Within rev-vdW-DF2, an ordered monolayer of the alkyne C8H6 (R-C≡CH → RCC* + ½ H2, R = phenyl) on bare Mo(110) substrate (areal density 3.58 nm⁻², 1-molecule supercell) (remark: not checked against measurements) is found to have a grafting energy per molecule from the vapour onto the ungrafted surface (favourable when negative) of -3.76 eV, a SAM formation energy per area vs the unfunctionalized surface and gas-phase precursor (favorable when negative) of -13.5 eV/nm² and a work function of the unfunctionalized surface of 4.86 eV.
An ordered monolayer of the alkyne C10H18 (R-C≡CH → RCC* + ½ H2, R = octyl) on unmodified TiN (100) surface (areal density 3.74 nm⁻², 1-molecule supercell) was studied in rev-vdW-DF2 (remark: not checked against measurements), where its grafting energy per molecule from the vapour onto the ungrafted surface (favourable when negative) equals -0.90 eV, its SAM formation energy per area vs the unfunctionalized surface and gas-phase precursor (favorable when negative) equals -3.4 eV/nm² and its work function of the unfunctionalized surface equals 3.20 eV.
Within rev-vdW-DF2, an ordered monolayer of the phosphonic acid C4H11O3P (R-PO(OH)2 → RPO3H* + ½ H2, R = butyl) on bare Cu(111) (5.21 molecules per nm², 2 per cell) (remark: not checked against measurements) is found to have a grafting energy per molecule from the vapour onto the ungrafted surface (favourable when negative) of -1.55 eV, a SAM formation energy per area vs the unfunctionalized surface and gas-phase precursor (favorable when negative) of -8.1 eV/nm² and a work function of the unfunctionalized surface of 5.07 eV.
Within optB88-vdW on rev-vdW-DF2 geometries, an ordered monolayer of C6H6O (R-OH → RO* + H*, R = phenyl, H* on a surface anion) on clean alpha-Al$_{2}$O$_{3}$ (0001) (areal density 5.11 nm⁻², 2-molecule supercell) (remark: not checked against measurements) is found to have a grafting energy per molecule from the vapour onto the ungrafted surface (favourable when negative) of -2.18 eV.
Within rev-vdW-DF2, an ordered monolayer of the phosphonic acid C8H19O3P (R-PO(OH)2 → RPO3H* + ½ H2, R = octyl) on bare Ta(110) substrate (areal density 4.35 nm⁻², 1-molecule supercell) (remark: not checked against measurements) is found to have a grafting energy per molecule from the vapour onto the ungrafted surface (favourable when negative) of -3.64 eV, a SAM formation energy per area vs the unfunctionalized surface and gas-phase precursor (favorable when negative) of -15.8 eV/nm² and a work function of the unfunctionalized surface of 4.98 eV.
Within rev-vdW-DF2, an ordered monolayer of the amine C12H27N (R-NH2 → RNH2*, R = dodecyl) on bare Co(0001) (3.81 molecules per nm², 1 per cell) (remark: not checked against measurements) is found to have a grafting energy per molecule from the vapour onto the ungrafted surface (favourable when negative) of -1.73 eV, a SAM formation energy per area vs the unfunctionalized surface and gas-phase precursor (favorable when negative) of -6.6 eV/nm² and a work function of the unfunctionalized surface of 5.22 eV.
Within r²SCAN+rVV10 on rev-vdW-DF2 geometries, an ordered monolayer of the sulfonic acid C4H10O3S (R-SO3H → RSO3* + H*, R = butyl, H* on a surface anion) on bare anatase TiO2(101) (3.45 molecules per nm², 2 per cell) (remark: not checked against measurements) is found to have a grafting energy per molecule from the vapour onto the ungrafted surface (favourable when negative) of -2.24 eV.
An ordered monolayer of the phosphonic acid C7H9O3P (R-PO(OH)2 → RPO3H* + H*, R = benzyl, H* on a surface anion) on bare wurtzite ZnO(10-10) (2.39 molecules per nm², 2 per cell) was studied in rev-vdW-DF2 (remark: not checked against measurements; protons moved, so the layer isn't quite the equation's product), where its grafting energy per molecule from the vapour onto the ungrafted surface (favourable when negative) equals -3.87 eV and its SAM formation energy per area vs the unfunctionalized surface and gas-phase precursor (favorable when negative) equals -9.2 eV/nm².
Within r²SCAN+rVV10 on rev-vdW-DF2 geometries, an ordered monolayer of the alcohol C12H26O (R-OH → RO* + H*, R = dodecyl, H* on a surface anion) on clean monoclinic HfO$_{2}$($\bar{1}$11) (areal density 2.29 nm⁻², 1-molecule supercell) (remark: not checked against measurements) is found to have a grafting energy per molecule from the vapour onto the ungrafted surface (favourable when negative) of -2.67 eV.
An ordered monolayer of the aminosilane C15H35NSi (O-H* + R-SiMe2(NMe2) → O-SiMe2R* + HNMe2, R = undecyl) on β-Si3N4(0001) with 6.0 OH and 6.0 NH per nm² (2 molecules per nm², 1 per cell) was studied in r²SCAN+rVV10 on rev-vdW-DF2 geometries (remark: not checked against measurements), where its grafting energy per molecule from the vapour onto the ungrafted surface (favourable when negative) equals -1.56 eV.
An ordered monolayer of the carboxylic acid C13H10O2 (R-COOH → RCOO* + ½ H2, R = biphenyl-4-yl) on bare Ru(0001) substrate (areal density 3.17 nm⁻², 1-molecule supercell) was studied in r²SCAN+rVV10 on rev-vdW-DF2 geometries (remark: not checked against measurements), where its grafting energy per molecule from the vapour onto the ungrafted surface (favourable when negative) equals -2.05 eV and its work function of the unfunctionalized surface equals 5.17 eV.
An ordered monolayer of the carboxylic acid C11H5F17O2 (R-COOH → RCOO* + H*, R = 1H,1H,2H,2H-perfluorodecyl, H* on a surface anion) on unmodified Cu$_{2}$O (111) surface (areal density 1.61 nm⁻², 1-molecule supercell) was studied in BEEF-vdW on rev-vdW-DF2 geometries (remark: not checked against measurements; a non-stoichiometric surface may be more stable; protons moved, so the layer isn't quite the equation's product; includes a rearrangement of the surface; the reference surface relaxed to a lower form), where its grafting energy per molecule from the vapour onto the ungrafted surface (favourable when negative) equals -1.96 eV.
An ordered monolayer of the amine C6H7N (R-NH2 → RNH2*, R = phenyl) on clean monoclinic WO$_{3}$(001) (areal density 1.84 nm⁻², 1-molecule supercell) was studied in rev-vdW-DF2 (remark: not checked against measurements), where its grafting energy per molecule from the vapour onto the ungrafted surface (favourable when negative) equals -1.51 eV and its SAM formation energy per area vs the unfunctionalized surface and gas-phase precursor (favorable when negative) equals -2.8 eV/nm².
An ordered monolayer of the alcohol C18H38O (R-OH → RO* + ½ H2, R = octadecyl) on bare W(110) substrate (areal density 3.54 nm⁻², 1-molecule supercell) was studied in rev-vdW-DF2 (remark: not checked against measurements), where its grafting energy per molecule from the vapour onto the ungrafted surface (favourable when negative) equals -3.08 eV, its SAM formation energy per area vs the unfunctionalized surface and gas-phase precursor (favorable when negative) equals -10.9 eV/nm² and its work function of the unfunctionalized surface equals 5.07 eV.
An ordered monolayer of the alkyne C12H5F17 (Si-H* + R-C≡CH → Si-CH=CHR*, R = 1H,1H,2H,2H-perfluorodecyl) on Si(111), with one H on each top Si atom (3.13 molecules per nm², 2 per cell) was studied in BEEF-vdW on rev-vdW-DF2 geometries (remark: not checked against measurements), where its grafting energy per molecule from the vapour onto the ungrafted surface (favourable when negative) equals -2.82 eV.
An ordered monolayer of the phosphonic acid C11H25O3P (R-PO(OH)2 → RPO3H* + H*, R = undecyl, H* on a surface anion) on clean monoclinic ZrO$_{2}$($\bar{1}$11) (areal density 2.25 nm⁻², 1-molecule supercell) was studied in BEEF-vdW on rev-vdW-DF2 geometries (remark: not checked against measurements; protons moved, so the layer isn't quite the equation's product), where its grafting energy per molecule from the vapour onto the ungrafted surface (favourable when negative) equals -3.40 eV.